Computed values

Within DFT (r2SCAN), rock-salt hafnium nitride (space group #225) (partner: GaN(10-10), face: (1 1 1)) is found to have an adhesion energy per unit area on GaN(10−10) from r2SCAN DFT of 3.41 J/m2.
hexagonal palladium silicide was studied in DFT (r2SCAN), where its adhesion energy per unit area on GaN(10−10) from r2SCAN DFT equals 1.51 J/m2, its interfacial energy γ with the (10−10) surface of GaN calculated using the r2SCAN functional equals 1.89 J/m2 and its r2SCAN ratio of work of adhesion on GaN(10−10) to work of cohesion equals 0.49.